First-principles data

Within r²SCAN+rVV10, SrBiO₂Cl [Cmcm, orthorhombic] is found to have a magnetic moment of 0.0 μB/atom.
ZrNb₆Al₅ [P6/mmm, hexagonal] was studied in r2SCAN (remark: the magnetic order is undecided), where its magnetic moment equals 0.0 μB/atom.
Nb₂Mo₄C₅ [C2/m, monoclinic] was studied in r2SCAN, where its magnetic moment equals 0.0 μB/atom.
Within r²SCAN+rVV10, KCu2Au3 [P6/mmm] is found to have a magnetic moment of 0.0 μB/atom.
In₂(CN₂)₃ [R-3c, rhombohedral] was studied in r²SCAN+rVV10, where its magnetic moment equals 0.0 μB/atom.
Within r2SCAN, ThCo₂C₂ [I4/mmm, tetragonal] is found to have a magnetic moment of 0.0 μB/atom.
thorium monosilicide [Fm-3m, cubic] was studied in r²SCAN+rVV10, where its magnetic moment equals 0.0 μB/atom.
Within r2SCAN, Zr4Be2Al2C7 [P-3m1] is found to have a magnetic moment of 0.0 μB/atom.
Zn₃SbTe₂ [Cmc2₁, orthorhombic] was studied in r²SCAN+rVV10, where its magnetic moment equals 0.0 μB/atom.
Within r²SCAN+rVV10, CsTi₁₀Ge₁₀Sb₁₀ [I4/mmm, tetragonal] is found to have a magnetic moment of 0.0 μB/atom.
CsScTe₂ [I4/mcm, tetragonal] was studied in r²SCAN+rVV10, where its magnetic moment equals 0.0 μB/atom.
Within r2SCAN, magnesium aluminate [I4₁/amd, tetragonal] is found to have a magnetic moment of 0.0 μB/atom.
Within r2SCAN, HfTi3 [P63/mmc] is found to have a magnetic moment of 0.0 μB/atom.
Within r2SCAN, MgNiN [P4₂/mmc, tetragonal] is found to have a magnetic moment of 0.3 μB/atom.
Within HSEsol, Al₃TeSeS [P1, triclinic] is found to have a magnetic moment of 0.0 μB/atom.
Within r2SCAN, La5Ge3 [C2/m] (remark: the magnetic order is undecided) is found to have a magnetic moment of 0.0 μB/atom.